Simulation summary

compound	case	functional	remark	result
dried amorphous SiO2, with strained, exposed Si and 1.4 free OH per nm²	reaction O-H* + SiH3(NiPr2) → O-SiH3* + HNiPr2 (first ligand exchange), 1.45 nm² cell	HSE06-D3(BJ)//r²SCAN+rVV10	r2SCAN+rVV10 missed its lab check on barriers; a more strongly bound state lies off this path; may bind too strongly, as part of the slab is held; one patch of a glass that a learned potential made; the gas binds more strongly elsewhere, from where a barrier would be higher	activation barrier (from the adsorbed state) 0.28 eV
(2×1) Ge(001) with H termination everywhere else	band of the antisymmetric deformation of GeH3 bonded to Ge (4 modes per cell) at the reacting site after the step Ge2H6(g) → GeH3* + GeH3* (at the two atoms of one dimer (bare Ge and bare Ge)), 2.6 nm² surface cell	rev-vdW-DF2	not checked against measurements; the product may have lower forms	infrared intensity (per cell, field normal to the surface) 3.2 km/mol